Computed values

Calculations on ordered RhAl0.125Ga0.875 (space group R3) with PBEsol+DMFT yield a computed band gap of 0.00 eV.
Calculations on a CrGeO4(100) slab (space group I41md) (9.3 Å thick film) with HSE06 (remark: doubtful) yield a computed band gap of 0.94 eV.
Calculations on a Mg2GaAl2(100) slab (space group P2/m) (13.0 Å thick film) with HSE06 yield a computed band gap of 0.00 eV.
With HSE06, we obtain for ordered Sr0.5Ca0.5Mg4Ge3 (space group I4/mmm) a computed band gap of 0.00 eV.